At the r2SCAN+rVV10 level, rubidium nickel tribromide (P63/mmc, No. 194) shows a total magnetic moment per atom of 0.0 μB/atom.
Experimentally, CsLuO2 (phase not stated) has a density of 7.8 g/cm³. According to HSE06, CsLuO2 (P63/mmc, No. 194) has a computed minimum direct energy gap of 4.44 eV, a density of 7.97 g cm⁻³ and a formation energy ΔEcp relative to the most competing phases of 4 meV atom⁻¹.
At the HSE06 level, NaLiPbO3 (C2/c, No. 15) shows a computed VBM–CBM gap of 1.8 eV.
At the r²SCAN level, ScBeGe (P63/mmc, No. 194) shows a shear modulus of 85 GPa and an E of 200 GPa.
At the PET-OMat, harmonic (on a structure that the potential relaxed and DFT didn't) level, Ba2TaMoO6 (Fm-3m, No. 225) shows a lowest zone-center optical phonon frequency (MLIP, imaginary shown as negative) of 91 1/cm, a highest zone-centre mode wavenumber from an ML force field neglecting LO/TO splitting of 798 1/cm, a lowest phonon frequency at cell-doubling wavevectors from a machine-learning potential (negative if imaginary) of 79 1/cm, a frequency of the most unstable phonon mode with a machine-learned interatomic potential (negative, or 0 if all modes are stable) of 0 1/cm, a MLIP maximum phonon frequency of 806 1/cm and a MLIP-predicted mean phonon wavenumber of 291 1/cm.
According to r²SCAN, BiCuF6 (R-3, No. 148) has a V/N of 11 Å³/atom.
According to HSE06, Pb2TiReO6 (P-1) has a total magnetic moment per atom of 0.0 μB/atom.
According to HSEsol, K2NaCu3P2 (R3m, No. 160) has a total magnetic moment per atom of 0.0 μB/atom.
At the GGA-PBEsol level, Hf9S (P-6m2, No. 187) (compare: mixture) shows a volume calculated with the PBEsol functional of 20.81 Å³/atom and a PBEsol formation energy of -0.309 eV/atom.
According to GGA-PBE, NaOs2P2 (I4/mmm, No. 139) (compare: mixture) has a band-gap energy calculated with the Perdew–Burke–Ernzerhof functional of 0.00 eV.
At the r²SCAN level, CsAu (Cmcm) shows a heat of formation of -0.4 eV/atom.
At the r2SCAN+U level, CoSnF8 (P-1, No. 2) shows a heat of formation of -2.1 eV/atom.